Computed values

Pd$_{13}$Pt$_{3}$ in #38, neutral Pd vacancy defect (site 6 of 7), calculated in a cell of 32 atoms
functional: HISS
density of states N(E) averaged over approximately E$_{F}$ ± 0.4 eV: 1.003 states/eV per atom

In$_{5}$NiMg in #123
functional: r²SCAN
density of states N(E) averaged over approximately E$_{F}$ ± 0.4 eV: 0.407 states/eV per atom

Sc$_{5}$PSe$_{4}$ in #87, I incorporated on the Se sublattice, substituted fraction x = 1/12
functional: HISS
density of states N(E) averaged over approximately E$_{F}$ ± 0.4 eV: 0.313 states/eV per atom

GaIrMn$_{2}$ in #123, Zn incorporated on the Ga sublattice, substituted fraction x = 1/8
functional: PBEsol
remark: not the ground state; doubtful: the average over energy may be far from the value at the Fermi level itself, and can even change the other way
density of states N(E) averaged over approximately E$_{F}$ ± 0.4 eV: 0.887 states/eV per atom
spin polarization P close to the Fermi level: 7.68 %

Rh in Fm-3m
functional: r2SCAN+rVV10
density of states N(E) averaged over approximately E$_{F}$ ± 0.4 eV: 1.367 states/eV per atom

Ga$_{2}$In$_{3}$Te$_{5}$ in #12, neutral Te antisite on the In site (site 2 of 2), calculated in a cell of 30 atoms
functional: r²SCAN
density of states N(E) averaged over approximately E$_{F}$ ± 0.4 eV: 0.405 states/eV per atom

VAu5 in P2/m
functional: HSE06
density of states N(E) averaged over approximately E$_{F}$ ± 0.4 eV: 0.278 states/eV per atom
spin polarization P close to the Fermi level: -8.78 %
maximum atom-resolved spin moment: 2.625 Bohr magnetons

AlRu$_{4}$Ti$_{3}$ in #47
functional: BEEF-vdW
density of states N(E) averaged over approximately E$_{F}$ ± 0.4 eV: 0.410 states/eV per atom

AlLa$_{2}$Si$_{2}$ in #127, neutral La vacancy defect, calculated in a cell of 30 atoms
functional: r²SCAN
density of states N(E) averaged over approximately E$_{F}$ ± 0.4 eV: 0.394 states/eV per atom

WPt6Ni in P4/mmm
functional: vdW-DF
density of states N(E) averaged over approximately E$_{F}$ ± 0.4 eV: 1.105 states/eV per atom
spin polarization P close to the Fermi level: -18.76 %
maximum atom-resolved spin moment: 0.510 Bohr magnetons

Ni$_{5}$Fe$_{3}$ in #65
functional: PBEsol
density of states N(E) averaged over approximately E$_{F}$ ± 0.4 eV: 0.862 states/eV per atom
spin polarization P close to the Fermi level: -49.56 %
maximum atom-resolved spin moment: 2.750 Bohr magnetons

Cu8Ni4InSn3 in I4mm
functional: HSE06
remark: doubtful: it relaxed to a cell whose proportions differ from the given one's by over 8%
density of states N(E) averaged over approximately E$_{F}$ ± 0.4 eV: 0.295 states/eV per atom

LaCa$_{2}$Se$_{3}$ in #164
functional: AM05
density of states N(E) averaged over approximately E$_{F}$ ± 0.4 eV: 0.296 states/eV per atom

Ga$_{3}$In$_{4}$Te$_{6}$Se in #2, neutral interstitial In, calculated in a cell of 28 atoms
functional: PBEsol
density of states N(E) averaged over approximately E$_{F}$ ± 0.4 eV: 0.418 states/eV per atom

Al$_{8}$Ga$_{3}$La$_{3}$ in #71, Sn incorporated on the Ga sublattice (10-fold site), substituted fraction x = 1/9
functional: r²SCAN
density of states N(E) averaged over approximately E$_{F}$ ± 0.4 eV: 0.342 states/eV per atom

Ga$_{10}$NiCoSc$_{2}$ in #123, neutral C interstitial, calculated in a cell of 28 atoms
functional: TM
density of states N(E) averaged over approximately E$_{F}$ ± 0.4 eV: 0.338 states/eV per atom